Computed values

r2SCAN gives cubic AgGeF3 (Pa-3) a calculated energy band gap of 3.96 eV.